With r2SCAN meta-GGA, we obtain for AlSb:Te (F-43m, N_Te = 2.7×10²⁰ cm⁻³, 1.56% of Sb sites) (non-SOC calculation, ordered array of charge-neutral dopants, undoped r2SCAN+rVV10 cell parameters) (remark: the same calculation in HSE06 missed its lab check) a theoretical dopant-induced band-gap change ΔE_g between host-derived band edges of -0.009 eV.
With LAK on r²SCAN geometries, we obtain for anatase TiO2 (I41/amd) with Ge on 3.12% of the Ti sites (9.1×10²⁰ cm⁻³) (periodic array of neutral dopants, at the undoped r2SCAN lattice, no spin-orbit coupling) (remark: the same calculation in HSE06 missed its lab check) a theoretical dopant-induced band-gap change ΔE_g between host-derived band edges of 0.035 eV.
Calculations on CdTe:I (F-43m, N_I = 9.0×10²⁰ cm⁻³, 6.25% of Te sites) (non-SOC calculation, ordered array of charge-neutral dopants, undoped r2SCAN+rVV10 cell parameters) with LAK on r²SCAN geometries (remark: the same calculation in HSE06 missed its lab check) yield a theoretical dopant-induced band-gap change ΔE_g between host-derived band edges of 0.006 eV.
With HSE06 on r²SCAN geometries, we obtain for the P-4m2 phase of Si3Ge with antimony substituted for 1.04% of its silicon atoms (3.8×10²⁰ dopants per cm³) (ordered alloy, periodic neutral dopants, 2Si+2Ge neighbor site, undoped r2SCAN lattice parameters, site sym. mm2, w/o SOC) (remark: this method missed its lab check; another form is close in energy, and other methods may prefer it) a theoretical dopant-induced band-gap change ΔE_g between host-derived band edges of -0.034 eV.
Calculations on InP (F-43m) with a substitutional arsenic concentration of 1.2×10²¹ cm⁻³ (6.25% of the phosphorus sublattice) (non-SOC calculation, ordered array of charge-neutral dopants, undoped r2SCAN+rVV10 cell parameters) with TASK on r²SCAN geometries (remark: the same calculation in HSE06 missed its lab check) yield a theoretical dopant-induced band-gap change ΔE_g between host-derived band edges of -0.040 eV.
With r²SCAN on r²SCAN+rVV10 geometries, we obtain for Sb-doped 2H-WS2 (P63/mmc, 6.25% of S sites substituted, 2.3×10²¹ cm⁻³) (bulk layered material, ordered neutral dopants, lattice constants fixed at pristine r2SCAN+rVV10 values, SOC neglected) (remark: not checked against measurements; its carriers are neither clearly free nor bound) a theoretical dopant-induced band-gap change ΔE_g between host-derived band edges of -0.160 eV.
Calculations on ZnTe:Al (F-43m, N_Al = 5.6×10²⁰ cm⁻³, 3.12% of Zn sites) (non-SOC calculation, ordered array of charge-neutral dopants, undoped r2SCAN+rVV10 cell parameters) with LAK on r²SCAN geometries (remark: the same calculation in HSE06 missed its lab check) yield a theoretical dopant-induced band-gap change ΔE_g between host-derived band edges of -0.034 eV.
With TASK on r²SCAN geometries, we obtain for GaSb (F-43m) with a substitutional selenium concentration of 1.1×10²¹ cm⁻³ (6.25% of the antimony sublattice) (non-SOC calculation, ordered array of charge-neutral dopants, undoped r2SCAN+rVV10 cell parameters) (remark: the same calculation in HSE06 missed its lab check) a theoretical dopant-induced band-gap change ΔE_g between host-derived band edges of -0.230 eV.
Calculations on antimony-doped In2O3 (Ia-3) containing 4.8×10²⁰ cm⁻³ of substitutional Sb_In (1.56% of that sublattice) (dopants: neutral and periodic, site neighbors: 6 O, lattice: undoped r2SCAN, SOC: off) with r2SCAN meta-GGA (remark: the same calculation in HSE06 missed its lab check) yield a theoretical dopant-induced band-gap change ΔE_g between host-derived band edges of -0.099 eV.
With r2SCAN meta-GGA, we obtain for heavily Zn-doped 4H-SiC (P6_3mc) with 2.78% substitution on the C sublattice (1.3×10²¹ cm⁻³) (ordered array of neutral impurities on hexagonal (h) sites, 4 nearest-neighbor Si, pure host's r2SCAN lattice, local symmetry 3m, spin-orbit coupling neglected) (remark: not checked against measurements; another form is close in energy, and other methods may prefer it) a theoretical dopant-induced band-gap change ΔE_g between host-derived band edges of 0.221 eV.
Calculations on AlN:Se (P63mc, [Se] = 1.3×10²¹ cm⁻³, 2.78% of N sites) (dopants neutral and periodically arranged, cell fixed at undoped r2SCAN, Wyckoff site symmetry m, no SOC) with LAK on r²SCAN geometries (remark: not checked against measurements; other states lie between the host-like edges) yield a theoretical dopant-induced band-gap change ΔE_g between host-derived band edges of -0.043 eV.
Calculations on ZnO (space group P63mc) with 2.08% Ge occupancy of the Zn sites (8.8×10²⁰ Ge atoms per cm³) (ordered neutral dopants, r2SCAN lattice parameters of the pristine host, site symmetry 3m, spin-orbit coupling neglected) with LAK on r²SCAN geometries (remark: the same calculation in HSE06 missed its lab check) yield a theoretical dopant-induced band-gap change ΔE_g between host-derived band edges of -0.122 eV.